Simulation summary

Formula, Space group, System, Theory, Density of states within about 0.2 eV of the Fermi level [states/eV per atom], Spin polarisation near the Fermi level [%], Largest spin moment on one atom [μB]
Co₅Cu, P3̄m1, under biaxial strain of +0.8% in the (0001) plane, WC, 1.076, -69.29, 1.706